Computed values

At the r2SCAN meta-GGA level, KPdRhF6 [#99] shows a cell volume per atom of 16 Å3/atom.